Simulation summary

Crystal  Symmetry  System  Functional  Result
MoWFe2Pt4  P4/mmm  superlattice with 1/1 periodicity  DFT-PBEsol  density 17.12 g/cm³; mean distance to the nearest neighbour 2.687 Å; lattice constant a 2.711 Å; lattice constant c 15.46 Å; mean distance from W to its 12 nearest neighbours 2.748 Å; mean distance from Mo to its 12 nearest neighbours 2.746 Å
LiIr2Sn2  Pmmn  -  DFT-r2SCAN  density 11.53 g/cm³; mean distance to the nearest neighbour 2.644 Å; lattice constant a 4.341 Å; lattice constant b 4.380 Å; lattice constant c 9.524 Å; mean distance from Li to its 12 nearest neighbours 2.903 Å